[r2SCAN+rVV10] La3P2Te (Immm): spectral width of the indefinite-permittivity range = 0.00 eV, interband ε2 averaged over 800–2500 nm = 0.54
[DFT-r2SCAN] Ca2InMg3 (R-3m, #166): spectral width of the indefinite-permittivity range = 0.00 eV, interband ε2 averaged over 800–2500 nm = 37
[DFT-r2SCAN] LaNi5Ge3 (Cmcm): spectral width of the indefinite-permittivity range = 0.00 eV, interband ε2 averaged over 800–2500 nm = 42
[r2SCAN+rVV10] SbTe3 (C2/m, #12): spectral width of the indefinite-permittivity range = 0.00 eV, interband ε2 averaged over 800–2500 nm = 37